formula & theory & remark & result & experiment \\
\hline
CdS0.3125Te0.6875/AlSb on AlSb(110) & HSE06 + SOC & - & E$_{v}$(first layer) - E$_{v}$(second layer) -0.520 eV; theoretical bandgap of the first layer 1.13 eV; theoretical bandgap of the second layer 1.54 eV & - \\
junction between BaTiO$_{3}$ and Na$_{0.5}$K$_{0.5}$NbO$_{3}$ on a (001) KSbO$_{3}$ substrate & a dielectric-dependent hybrid + SOC & - & E$_{v}$(first layer) - E$_{v}$(second layer) 0.212 eV; theoretical bandgap of the first layer 3.20 eV; theoretical bandgap of the second layer 3.01 eV & - \\
junction between AlN and GaN on a (10$\bar{1}$0) Al$_{0.35}$Ga$_{0.65}$N substrate & HSE06 + SOC & this method failed a lab check: barrier for holes & E$_{v}$(first layer) - E$_{v}$(second layer) -0.845 eV & the interface of AlN with GaN: valence band offset = 0.67 eV (GaN's edge is the higher, approximately corrected for piezoelectric fields, XPS) \\
junction between β-In0.5Al0.5GaO3 and β-Ga1.75Al0.25O3 on a (010) β-Ga1.75Al0.25O3 substrate & a dielectric-dependent hybrid + SOC & this method failed a lab check: barrier for holes & E$_{v}$(first layer) - E$_{v}$(second layer) 0.227 eV & - \\
junction between Na$_{0.5}$K$_{0.5}$NbO$_{3}$ and Y$_{0.5}$La$_{0.5}$LuO$_{3}$ on a (001) SrSnO$_{3}$ substrate & a dielectric-dependent hybrid + SOC & - & E$_{v}$(first layer) - E$_{v}$(second layer) -0.222 eV; theoretical bandgap of the first layer 2.87 eV; theoretical bandgap of the second layer 6.43 eV & - \\
junction between ZnO and Mg$_{0.25}$Cd$_{0.125}$Zn$_{0.625}$O on a (10$\bar{1}$0) ZnO substrate & HSE06 + SOC & this method failed a lab check: barrier for holes & E$_{v}$(first layer) - E$_{v}$(second layer) 0.236 eV & - \\
BaZr0.5Ti0.5O3/BaZrO3 on BaZrO3(001) & a dielectric-dependent hybrid + SOC & - & E$_{v}$(first layer) - E$_{v}$(second layer) 0.392 eV; theoretical bandgap of the first layer 3.89 eV; theoretical bandgap of the second layer 5.16 eV & - \\
junction between β-Ga2O3 and β-In0.25Al0.75GaO3 on a ($\bar{2}$01) β-In0.25Al0.75GaO3 substrate & a dielectric-dependent hybrid + SOC & this method failed a lab check: barrier for holes & E$_{v}$(first layer) - E$_{v}$(second layer) -0.0687 eV & - \\
YSc0.25In0.75O3/PbTiO3 on Sr0.5Pb0.5TiO3(001) & a dielectric-dependent hybrid + SOC & - & E$_{v}$(first layer) - E$_{v}$(second layer) -0.972 eV; theoretical bandgap of the first layer 5.51 eV; theoretical bandgap of the second layer 2.44 eV & - \\
junction between ZnO and Mg$_{0.25}$Cd$_{0.0625}$Zn$_{0.6875}$O on a (0001) ZnO substrate & HSE06 + SOC & this method failed a lab check: barrier for holes & E$_{v}$(first layer) - E$_{v}$(second layer) 0.235 eV & - \\
junction between PbSnO$_{3}$ and Pb$_{0.5}$Sr$_{0.5}$HfO$_{3}$ on a (001) LaInO$_{3}$ substrate & a dielectric-dependent hybrid + SOC & - & E$_{v}$(first layer) - E$_{v}$(second layer) -0.291 eV; theoretical bandgap of the first layer 2.99 eV; theoretical bandgap of the second layer 4.34 eV & - \\
junction between Ga0.5In0.5As and Zn0.125Mg0.875S0.0625Se0.9375 on a (110) Ga0.5In0.5As substrate & HSE06 + SOC & - & E$_{v}$(first layer) - E$_{v}$(second layer) 1.77 eV; theoretical bandgap of the first layer 0.680 eV; theoretical bandgap of the second layer 3.32 eV & - \\